{"compound": "reaction CHCHCCH₂O* + O* → CHCHCCHO* + OH* on the Ru(101̄5) surface", "method": "harmonic transition-state theory on r2SCAN+rVV10//rev-vdW-DF2", "remark": "the same calculation in rev-vdW-DF2 missed its lab check on barriers", "log10 of the forward rate constant in site⁻¹ s⁻¹ at 200 °C and unit coverages": -3.9, "log10 of the forward rate constant in site⁻¹ s⁻¹ at 300 °C and unit coverages": -0.8, "log10 of the forward rate constant in site⁻¹ s⁻¹ at 400 °C and unit coverages": 1.3, "log10 of the site-normalized backward rate constant in s⁻¹ at unit coverages, 300 °C": -2.3}
{"compound": "H-transfer step from adsorbed CH₃CHOH to the Mo(110) surface, CH₃CHOH* → CH₃CHO* + H*", "method": "harmonic transition-state theory on r2SCAN+rVV10//rev-vdW-DF2", "remark": "the same calculation in rev-vdW-DF2 missed its lab check on barriers", "200 °C forward rate constant, log10(k/s⁻¹)": 8.5, "300 °C forward rate constant, log10(k/s⁻¹)": 9.3, "400 °C forward rate constant, log10(k/s⁻¹)": 9.8, "log10 of the site-normalized backward rate constant in s⁻¹ at unit coverages, 300 °C": -3.9}